1. one W adatom on the Au(111) surface biaxially compressed by 1.5%: r2SCAN+rVV10 distance to the nearest Au atom (at the easiest hop's saddle) 2.60 Å, height above the clean surface's outermost atom (at the easiest hop's saddle) 1.95 Å, Bader charge (at the easiest hop's saddle) 0.67 e, magnitude of its Hirshfeld spin moment (at the easiest hop's saddle) 3.66 μB